Computed values

Within r2SCAN, Ca₃ZrPd₄ [P4/mmm, no. 123] is found to have an Im ε_inter at ħω = 0.5 eV of 39, an Im ε_inter at ħω = 0.75 eV of 66, an Im ε_inter at ħω = 1 eV of 55, an Im ε_inter at ħω = 1.25 eV of 32, an Im ε_inter at ħω = 1.5 eV of 17 and an Im ε_inter at ħω = 2 eV of 9.5. LaAu₂Sn₃ [C2/m, no. 12] was studied in r2SCAN, where its Im ε_inter at ħω = 3 eV equals 15 and its Im ε_inter at ħω = 5 eV equals 6.0. LaZnAlGe₂ [P3m1, no. 156] was studied in r2SCAN, where its Im ε_inter at ħω = 3 eV equals 18 and its Im ε_inter at ħω = 5 eV equals 9.6. Within r²SCAN+rVV10, Ba5LaS6 [C2/m] is found to have an Im ε_inter at ħω = 3 eV of 0.06 and an Im ε_inter at ħω = 5 eV of 3.7. Within r²SCAN+rVV10, PbSn₂As₂ [R3̄m, no. 166] is found to have an Im ε_inter at ħω = 3 eV of 15 and an Im ε_inter at ħω = 5 eV of 3.7. Within r2SCAN, Ru [Fm-3m] is found to have an Im ε_inter at ħω = 0.5 eV of 39, an Im ε_inter at ħω = 0.75 eV of 44, an Im ε_inter at ħω = 1 eV of 54, an Im ε_inter at ħω = 1.25 eV of 53, an Im ε_inter at ħω = 1.5 eV of 45 and an Im ε_inter at ħω = 2 eV of 42. Sc₂IrAuC [P4/mmm, no. 123] was studied in r2SCAN, where its Im ε_inter at ħω = 0.5 eV equals 51, its Im ε_inter at ħω = 0.75 eV equals 46, its Im ε_inter at ħω = 1 eV equals 27, its Im ε_inter at ħω = 1.25 eV equals 22, its Im ε_inter at ħω = 1.5 eV equals 17 and its Im ε_inter at ħω = 2 eV equals 14. Within r2SCAN, Y3Rh4In [P4/mmm] is found to have an Im ε_inter at ħω = 0.5 eV of 62, an Im ε_inter at ħω = 0.75 eV of 46, an Im ε_inter at ħω = 1 eV of 40, an Im ε_inter at ħω = 1.25 eV of 25, an Im ε_inter at ħω = 1.5 eV of 19 and an Im ε_inter at ħω = 2 eV of 13. Within r²SCAN+rVV10, Ba₃Pd₂Bi₄ [C2/m, no. 12] is found to have an Im ε_inter at ħω = 0.5 eV of 15, an Im ε_inter at ħω = 0.75 eV of 11, an Im ε_inter at ħω = 1 eV of 14, an Im ε_inter at ħω = 1.25 eV of 16, an Im ε_inter at ħω = 1.5 eV of 19 and an Im ε_inter at ħω = 2 eV of 17. Within r2SCAN, Ba3PdAu3 [Imm2] is found to have an Im ε_inter at ħω = 3 eV of 7.1 and an Im ε_inter at ħω = 5 eV of 4.8. BaY₂Ag₃ [P4/mmm, no. 123] was studied in r2SCAN, where its Im ε_inter at ħω = 3 eV equals 8.6 and its Im ε_inter at ħω = 5 eV equals 4.1. Ca₆RhAg₅ [Cmmm, no. 65] was studied in r2SCAN, where its Im ε_inter at ħω = 0.5 eV equals 25, its Im ε_inter at ħω = 0.75 eV equals 23, its Im ε_inter at ħω = 1 eV equals 28, its Im ε_inter at ħω = 1.25 eV equals 18, its Im ε_inter at ħω = 1.5 eV equals 11 and its Im ε_inter at ħω = 2 eV equals 7.7. Within r2SCAN, Hf2Ag3In2 [C2/m] is found to have an Im ε_inter at ħω = 3 eV of 15 and an Im ε_inter at ħω = 5 eV of 7.9. Within r2SCAN, Ag₅AuSe₄ [C2/m, no. 12] is found to have an Im ε_inter at ħω = 3 eV of 8.9 and an Im ε_inter at ħω = 5 eV of 7.1. Y₆PtAs₂Te₃ [C2/m, no. 12] was studied in r²SCAN+rVV10, where its Im ε_inter at ħω = 3 eV equals 8.8 and its Im ε_inter at ħω = 5 eV equals 10. Within r2SCAN, Pd₄Pt₂Zn [C2/m, no. 12] is found to have an Im ε_inter at ħω = 0.5 eV of 178, an Im ε_inter at ħω = 0.75 eV of 100, an Im ε_inter at ħω = 1 eV of 69, an Im ε_inter at ħω = 1.25 eV of 46, an Im ε_inter at ħω = 1.5 eV of 35 and an Im ε_inter at ħω = 2 eV of 20. B1 VC was studied in r2SCAN, where its Im ε_inter at ħω = 0.5 eV equals 7.8, its Im ε_inter at ħω = 0.75 eV equals 7.2, its Im ε_inter at ħω = 1 eV equals 6.5, its Im ε_inter at ħω = 1.25 eV equals 10, its Im ε_inter at ħω = 1.5 eV equals 15 and its Im ε_inter at ħω = 2 eV equals 21. Within r2SCAN, Ca3ScRh8 [R3m] is found to have an Im ε_inter at ħω = 0.5 eV of 59, an Im ε_inter at ħω = 0.75 eV of 47, an Im ε_inter at ħω = 1 eV of 51, an Im ε_inter at ħω = 1.25 eV of 61, an Im ε_inter at ħω = 1.5 eV of 53 and an Im ε_inter at ħω = 2 eV of 20. C15 GdPt₂ was studied in r2SCAN, where its Im ε_inter at ħω = 3 eV equals 15 and its Im ε_inter at ħω = 5 eV equals 6.5. LaAg₃Al₂ [Cmcm, no. 63] was studied in r2SCAN, where its Im ε_inter at ħω = 0.5 eV equals 58, its Im ε_inter at ħω = 0.75 eV equals 41, its Im ε_inter at ħω = 1 eV equals 39, its Im ε_inter at ħω = 1.25 eV equals 26, its Im ε_inter at ħω = 1.5 eV equals 26 and its Im ε_inter at ħω = 2 eV equals 18. DyRuAsO [P4/nmm, no. 129] was studied in r2SCAN, where its Im ε_inter at ħω = 0.5 eV equals 4.4, its Im ε_inter at ħω = 0.75 eV equals 4.8, its Im ε_inter at ħω = 1 eV equals 4.7, its Im ε_inter at ħω = 1.25 eV equals 4.9, its Im ε_inter at ħω = 1.5 eV equals 4.4 and its Im ε_inter at ħω = 2 eV equals 14. Within r2SCAN, Ti₃RhIr₂Ga₃ [P6̄2m, no. 189] is found to have an Im ε_inter at ħω = 0.5 eV of 12, an Im ε_inter at ħω = 0.75 eV of 18, an Im ε_inter at ħω = 1 eV of 19, an Im ε_inter at ħω = 1.25 eV of 25, an Im ε_inter at ħω = 1.5 eV of 25 and an Im ε_inter at ħω = 2 eV of 33. Within r2SCAN, CrMn2Zn [Fm-3m] is found to have an Im ε_inter at ħω = 3 eV of 14 and an Im ε_inter at ħω = 5 eV of 7.5. Nb8C3N2 [C2/m] was studied in r2SCAN, where its Im ε_inter at ħω = 3 eV equals 18 and its Im ε_inter at ħω = 5 eV equals 12.